{"formula": "a-GaZnO (Ga:Zn = 5:1)", "case": "O atom (bonded to 3 Ga; 3.89 Å from the defect) at interstitial H (charge -1; as a hydroxyl; nearest metals Zn at 2.5 Å, Ga at 2.5 Å, Ga at 2.5 Å, Ga at 2.6 Å and Ga at 2.8 Å)", "xc": "r2SCAN", "remark": "not checked against measurements; a learned potential made the glass; metals trap two of the electrons; includes a lasting rearrangement of the glass; without the cell's charged background, about 0.2 eV higher per unit of positive charge; with the core hole its sign may differ", "O 1s XPS binding energy shift (initial-state approximation) referenced to the mean of all O sites in the defect-free film [eV]": 0.22, "O 1s binding energy shift in the initial-state approximation, relative to the same atom without the defect [eV]": 0.11}
{"formula": "amorphous oxide with a metal composition of In:Ga:Zn = 1:2:1", "case": "O atom (neighbours Ga at 1.84 Å (which has 4 O), Zn at 1.93 Å (4 O), Zn at 1.96 Å (4 O)), non-defective cell, melt-quench realization 8", "xc": "r2SCAN", "remark": "not checked against measurements; a learned potential made the glass", "O 1s XPS binding energy shift (initial-state approximation) referenced to the mean of all O sites in the defect-free film [eV]": 0.08}
{"formula": "amorphous Ga-Zn oxide (Ga:Zn = 1:2)", "case": "O atom (bonded to 1 Ga and 3 Zn; 2.73 Å from the defect) at interstitial H (charge +1; as a hydroxyl; nearest metals Ga at 2.4 Å, Zn at 2.5 Å, Zn at 2.6 Å, Zn at 2.8 Å and Ga at 2.9 Å)", "xc": "r2SCAN", "remark": "not checked against measurements; a learned potential made the glass; includes a lasting rearrangement of the glass; without the cell's charged background, about 0.2 eV higher per unit of positive charge; with the core hole its sign may differ", "O 1s XPS binding energy shift (initial-state approximation) referenced to the mean of all O sites in the defect-free film [eV]": 0.11, "O 1s binding energy shift in the initial-state approximation, relative to the same atom without the defect [eV]": -0.08}
{"formula": "a-InGaO (In:Ga = 1:5)", "case": "O atom (bonded to 3 Ga; 3.53 Å from the defect) at interstitial H (charge -1; as H on metal; nearest metals Ga at 1.5 Å, Ga at 2.3 Å, Ga at 2.9 Å, Ga at 3.3 Å and In at 3.4 Å)", "xc": "r2SCAN", "remark": "not checked against measurements; a learned potential made the glass; usually not the lowest form at this charge; without the cell's charged background, about 0.2 eV higher per unit of positive charge; with the core hole its sign may differ", "O 1s XPS binding energy shift (initial-state approximation) referenced to the mean of all O sites in the defect-free film [eV]": 0.57, "O 1s binding energy shift in the initial-state approximation, relative to the same atom without the defect [eV]": 0.01}
{"formula": "amorphous In-Ga oxide (In:Ga = 2:1)", "case": "O atom (bonded to 1 In and 2 Ga; 3.04 Å from the defect) at an O vacancy holding one H (charge -1; as H on metal; the missing O was bonded to 1 In and 2 Ga; nearest metals Ga at 1.8 Å, Ga at 2.0 Å, In at 2.4 Å, Ga at 2.8 Å and In at 3.1 Å)", "xc": "r2SCAN", "remark": "not checked against measurements; a learned potential made the glass; it may ionize in a larger cell; metals trap two of the electrons, and in HSE06 such forms are almost never as stable as charge +1; without the cell's charged background, about 0.2 eV higher per unit of positive charge; with the core hole its sign may differ", "O 1s XPS binding energy shift (initial-state approximation) referenced to the mean of all O sites in the defect-free film [eV]": -0.30, "O 1s binding energy shift in the initial-state approximation, relative to the same atom without the defect [eV]": -0.03}
{"formula": "amorphous oxide with a metal composition of In:Ga:Zn = 2:1:1", "case": "O atom (bonded to 1 In and 2 Ga; 2.98 Å from the defect) at an O vacancy holding one H (charge +1; as H on metal; the missing O was bonded to 1 In and 2 Ga; nearest metals Ga at 1.7 Å, Ga at 2.2 Å, In at 2.3 Å, In at 3.0 Å and Zn at 3.4 Å)", "xc": "r2SCAN", "remark": "not checked against measurements; a learned potential made the glass; without the cell's charged background, about 0.2 eV higher per unit of positive charge; with the core hole its sign may differ", "O 1s XPS binding energy shift (initial-state approximation) referenced to the mean of all O sites in the defect-free film [eV]": 0.01, "O 1s binding energy shift in the initial-state approximation, relative to the same atom without the defect [eV]": 0.05}
{"formula": "a-InZnO (In:Zn = 1:5)", "case": "O atom (bonded to 2 In and 2 Zn; 3.92 Å from the defect) at interstitial H (charge +1; as a hydroxyl; nearest metals Zn at 2.3 Å, Zn at 2.4 Å, In at 2.5 Å, In at 2.7 Å and Zn at 2.9 Å)", "xc": "r2SCAN", "remark": "not checked against measurements; a learned potential made the glass; without the cell's charged background, about 0.2 eV higher per unit of positive charge; with the core hole its sign may differ", "O 1s XPS binding energy shift (initial-state approximation) referenced to the mean of all O sites in the defect-free film [eV]": 0.08, "O 1s binding energy shift in the initial-state approximation, relative to the same atom without the defect [eV]": 0.28}
{"formula": "amorphous oxide with a metal composition of In:Ga:Zn = 2:1:3", "case": "O atom (bonded to 1 In and 3 Zn; 3.44 Å from the defect) at an O vacancy (charge 0; the missing O was bonded to 3 In and 1 Zn; nearest metals In at 1.9 Å, Zn at 2.3 Å, In at 2.4 Å, In at 2.5 Å and Zn at 2.8 Å)", "xc": "r2SCAN", "remark": "not checked against measurements; a learned potential made the glass; it may ionize in a larger cell; with the core hole its sign may differ", "O 1s XPS binding energy shift (initial-state approximation) referenced to the mean of all O sites in the defect-free film [eV]": 0.47, "O 1s binding energy shift in the initial-state approximation, relative to the same atom without the defect [eV]": 0.25}
{"formula": "amorphous In-Ga-Zn oxide (In:Ga:Zn = 1:4:1)", "case": "O atom (bonded to 1 Ga and 3 Zn; to 1 Ga and 2 Zn without the defect; 3.11 Å from the defect) at an O vacancy (charge +2; the missing O was bonded to 1 In, 1 Ga and 1 Zn; nearest metals Ga at 2.0 Å, Zn at 2.3 Å, In at 2.8 Å, Ga at 3.1 Å and Zn at 3.1 Å)", "xc": "r2SCAN", "remark": "not checked against measurements; a learned potential made the glass; includes a lasting rearrangement of the glass; without the cell's charged background, about 0.2 eV higher per unit of positive charge; with the core hole its sign may differ", "O 1s XPS binding energy shift (initial-state approximation) referenced to the mean of all O sites in the defect-free film [eV]": 0.22, "O 1s binding energy shift in the initial-state approximation, relative to the same atom without the defect [eV]": 0.29}
{"formula": "a-InZnO (In:Zn = 1:2)", "case": "O atom (bonded to 1 In and 3 Zn; 2.85 Å from the defect) at an O vacancy holding two H (charge 0; as two H on metals; the missing O was bonded to 1 In and 3 Zn; nearest metals Zn at 1.8 Å, In at 1.8 Å, Zn at 2.2 Å, Zn at 2.7 Å and In at 3.2 Å)", "xc": "r2SCAN", "remark": "not checked against measurements; a learned potential made the glass; with the core hole its sign may differ", "O 1s XPS binding energy shift (initial-state approximation) referenced to the mean of all O sites in the defect-free film [eV]": -0.22, "O 1s binding energy shift in the initial-state approximation, relative to the same atom without the defect [eV]": -0.13}
{"formula": "a-Ga2O3", "case": "O atom (bonded to 3 Ga; 2.80 Å from the defect) at interstitial H (charge +1; as a hydroxyl; nearest metals Ga at 2.5 Å, Ga at 2.5 Å, Ga at 2.8 Å, Ga at 2.9 Å and Ga at 3.2 Å)", "xc": "r2SCAN", "remark": "not checked against measurements; a learned potential made the glass; includes a lasting rearrangement of the glass; without the cell's charged background, about 0.2 eV higher per unit of positive charge; with the core hole its sign may differ", "O 1s XPS binding energy shift (initial-state approximation) referenced to the mean of all O sites in the defect-free film [eV]": 0.10, "O 1s binding energy shift in the initial-state approximation, relative to the same atom without the defect [eV]": 0.17}
{"formula": "a-GaZnO (Ga:Zn = 2:1)", "case": "O atom (bonded to 4 Ga; 2.79 Å from the defect) at an O vacancy holding one H (charge +1; as H on metal; the missing O was bonded to 2 Ga and 1 Zn; nearest metals Ga at 1.7 Å, Zn at 3.0 Å, Ga at 3.0 Å, Ga at 3.2 Å and Ga at 3.5 Å)", "xc": "r2SCAN", "remark": "not checked against measurements; a learned potential made the glass; includes a lasting rearrangement of the glass; without the cell's charged background, about 0.2 eV higher per unit of positive charge; with the core hole its sign may differ", "O 1s XPS binding energy shift (initial-state approximation) referenced to the mean of all O sites in the defect-free film [eV]": 0.12, "O 1s binding energy shift in the initial-state approximation, relative to the same atom without the defect [eV]": -0.10}
{"formula": "amorphous oxide with a metal composition of In:Ga:Zn = 1:3:2", "case": "O atom (bonded to 1 In, 1 Ga and 2 Zn; 3.85 Å from the defect) at interstitial H (charge -1; as a hydroxyl; nearest metals Ga at 2.3 Å, Zn at 2.5 Å, Zn at 3.0 Å, In at 3.2 Å and Zn at 3.4 Å)", "xc": "r2SCAN", "remark": "not checked against measurements; a learned potential made the glass; metals trap two of the electrons, and in HSE06 such forms are almost never as stable as charge +1; without the cell's charged background, about 0.2 eV higher per unit of positive charge; with the core hole its sign may differ", "O 1s XPS binding energy shift (initial-state approximation) referenced to the mean of all O sites in the defect-free film [eV]": 0.59, "O 1s binding energy shift in the initial-state approximation, relative to the same atom without the defect [eV]": 0.34}
{"formula": "amorphous oxide with a metal composition of In:Ga:Zn = 1:1:2", "case": "O atom (bonded to 1 In, 1 Ga and 2 Zn; 2.87 Å from the defect) at an O vacancy (charge 0; the missing O was bonded to 2 In and 2 Zn; nearest metals Zn at 1.6 Å, In at 1.9 Å, In at 2.4 Å, Zn at 2.6 Å and Ga at 3.3 Å)", "xc": "r2SCAN", "remark": "not checked against measurements; a learned potential made the glass; with the core hole its sign may differ", "O 1s XPS binding energy shift (initial-state approximation) referenced to the mean of all O sites in the defect-free film [eV]": 0.18, "O 1s binding energy shift in the initial-state approximation, relative to the same atom without the defect [eV]": -0.05}
{"formula": "low-density a-InGaZnO4 (ρ = 5.53 g/cm³)", "case": "O atom (bonded to 1 In, 1 Ga and 1 Zn; 3.18 Å from the defect) at an O vacancy holding two H (charge 0; as two H on metals; the missing O was bonded to 3 In and 1 Ga; nearest metals Ga at 1.9 Å, In at 2.3 Å, In at 2.4 Å, In at 2.8 Å and Zn at 3.3 Å)", "xc": "r2SCAN", "remark": "not checked against measurements; a learned potential made the glass; includes a lasting rearrangement of the glass; with the core hole its sign may differ", "O 1s XPS binding energy shift (initial-state approximation) referenced to the mean of all O sites in the defect-free film [eV]": -0.34, "O 1s binding energy shift in the initial-state approximation, relative to the same atom without the defect [eV]": -0.14}
{"formula": "a-GaZnO (Ga:Zn = 1:5)", "case": "O atom (bonded to 1 Ga and 3 Zn; 2.97 Å from the defect) at interstitial H (charge -1; as H on metal; nearest metals Zn at 1.6 Å, Zn at 1.7 Å, Zn at 2.4 Å, Zn at 2.4 Å and Zn at 3.0 Å)", "xc": "r2SCAN", "remark": "not checked against measurements; a learned potential made the glass; usually not the lowest form at this charge; without the cell's charged background, about 0.2 eV higher per unit of positive charge; with the core hole its sign may differ", "O 1s XPS binding energy shift (initial-state approximation) referenced to the mean of all O sites in the defect-free film [eV]": 0.33, "O 1s binding energy shift in the initial-state approximation, relative to the same atom without the defect [eV]": 0.27}
{"formula": "amorphous In-Ga-Zn oxide (In:Ga:Zn = 2:1:2)", "case": "O atom (bonded to 1 Ga and 3 Zn; 2.77 Å from the defect) at an O vacancy holding one H (charge -1; as H on metal; the missing O was bonded to 1 In, 1 Ga and 1 Zn; nearest metals Ga at 1.8 Å, Zn at 1.9 Å, Zn at 2.5 Å, In at 2.7 Å and Ga at 3.6 Å)", "xc": "r2SCAN", "remark": "not checked against measurements; a learned potential made the glass; it may ionize in a larger cell; metals trap two of the electrons, and in HSE06 such forms are almost never as stable as charge +1; without the cell's charged background, about 0.2 eV higher per unit of positive charge; with the core hole its sign may differ", "O 1s XPS binding energy shift (initial-state approximation) referenced to the mean of all O sites in the defect-free film [eV]": 0.08, "O 1s binding energy shift in the initial-state approximation, relative to the same atom without the defect [eV]": -0.40}
{"formula": "amorphous oxide with a metal composition of In:Ga:Zn = 2:3:1", "case": "O atom (bonded to 2 In and 1 Ga; to 2 In, 1 Ga and 1 Zn without the defect; 2.96 Å from the defect) at an O vacancy (charge 0; the missing O was bonded to 3 In and 1 Ga; nearest metals In at 1.7 Å, In at 2.3 Å, Ga at 2.5 Å, Ga at 2.8 Å and In at 2.8 Å)", "xc": "r2SCAN", "remark": "not checked against measurements; a learned potential made the glass; with the core hole its sign may differ", "O 1s XPS binding energy shift (initial-state approximation) referenced to the mean of all O sites in the defect-free film [eV]": -0.43, "O 1s binding energy shift in the initial-state approximation, relative to the same atom without the defect [eV]": 0.04}
{"formula": "amorphous In-Zn oxide (In:Zn = 1:1)", "case": "O atom (bonded to 2 In and 2 Zn; 2.82 Å from the defect) at interstitial H (charge -1; as H on metal; nearest metals Zn at 1.6 Å, In at 1.9 Å, Zn at 2.2 Å, In at 3.2 Å and In at 3.2 Å)", "xc": "r2SCAN", "remark": "not checked against measurements; a learned potential made the glass; usually not the lowest form at this charge; without the cell's charged background, about 0.2 eV higher per unit of positive charge; with the core hole its sign may differ", "O 1s XPS binding energy shift (initial-state approximation) referenced to the mean of all O sites in the defect-free film [eV]": 0.32, "O 1s binding energy shift in the initial-state approximation, relative to the same atom without the defect [eV]": -0.13}
{"formula": "amorphous In-Zn oxide (In:Zn = 5:1)", "case": "O atom (bonded to 2 In and 1 Zn; 3.59 Å from the defect) at an O vacancy holding two H (charge +2; as one H on metal and a hydroxyl; the missing O was bonded to 3 In; nearest metals In at 2.0 Å, In at 2.3 Å, In at 2.7 Å, Zn at 2.8 Å and In at 3.5 Å)", "xc": "r2SCAN", "remark": "not checked against measurements; a learned potential made the glass; without the cell's charged background, about 0.2 eV higher per unit of positive charge; with the core hole its sign may differ", "O 1s XPS binding energy shift (initial-state approximation) referenced to the mean of all O sites in the defect-free film [eV]": 0.16, "O 1s binding energy shift in the initial-state approximation, relative to the same atom without the defect [eV]": -0.12}
{"formula": "amorphous oxide with a metal composition of In:Ga:Zn = 5:1:3", "case": "O atom (bonded to 1 In and 3 Zn; 3.92 Å from the defect) at interstitial H (charge -1; as a hydroxyl; nearest metals Zn at 2.6 Å, In at 2.6 Å, Ga at 2.6 Å, Zn at 2.6 Å and Ga at 2.7 Å)", "xc": "r2SCAN", "remark": "not checked against measurements; a learned potential made the glass; it may ionize in a larger cell; metals trap two of the electrons, and in HSE06 such forms are almost never as stable as charge +1; includes a lasting rearrangement of the glass; without the cell's charged background, about 0.2 eV higher per unit of positive charge; with the core hole its sign may differ", "O 1s XPS binding energy shift (initial-state approximation) referenced to the mean of all O sites in the defect-free film [eV]": 0.00, "O 1s binding energy shift in the initial-state approximation, relative to the same atom without the defect [eV]": 0.03}
{"formula": "amorphous oxide with a metal composition of In:Ga:Zn = 10:1:1", "case": "O atom (bonded to 3 In; 3.64 Å from the defect) at interstitial H (charge -1; as H on metal; nearest metals Zn at 1.9 Å, Ga at 2.0 Å, In at 2.1 Å, In at 3.1 Å and In at 3.1 Å)", "xc": "r2SCAN", "remark": "not checked against measurements; a learned potential made the glass; usually not the lowest form at this charge; without the cell's charged background, about 0.2 eV higher per unit of positive charge; with the core hole its sign may differ", "O 1s XPS binding energy shift (initial-state approximation) referenced to the mean of all O sites in the defect-free film [eV]": -0.48, "O 1s binding energy shift in the initial-state approximation, relative to the same atom without the defect [eV]": -0.03}
{"formula": "amorphous In-Zn oxide (In:Zn = 2:1)", "case": "O atom (bonded to 3 In and 1 Zn; 2.91 Å from the defect) at interstitial H (charge +1; as a hydroxyl; nearest metals In at 2.6 Å, In at 2.6 Å, In at 2.9 Å, In at 3.4 Å and In at 3.5 Å)", "xc": "r2SCAN", "remark": "not checked against measurements; a learned potential made the glass; without the cell's charged background, about 0.2 eV higher per unit of positive charge; with the core hole its sign may differ", "O 1s XPS binding energy shift (initial-state approximation) referenced to the mean of all O sites in the defect-free film [eV]": 0.30, "O 1s binding energy shift in the initial-state approximation, relative to the same atom without the defect [eV]": 0.17}
{"formula": "a-GaZnO (Ga:Zn = 1:1)", "case": "O atom (bonded to 2 Ga and 2 Zn; 2.60 Å from the defect) at an O vacancy (charge +2; the missing O was bonded to 2 Ga and 2 Zn; nearest metals Ga at 2.2 Å, Zn at 2.4 Å, Zn at 2.5 Å, Ga at 2.6 Å and Ga at 3.2 Å)", "xc": "r2SCAN", "remark": "not checked against measurements; a learned potential made the glass; without the cell's charged background, about 0.2 eV higher per unit of positive charge; with the core hole its sign may differ", "O 1s XPS binding energy shift (initial-state approximation) referenced to the mean of all O sites in the defect-free film [eV]": 0.54, "O 1s binding energy shift in the initial-state approximation, relative to the same atom without the defect [eV]": 0.49}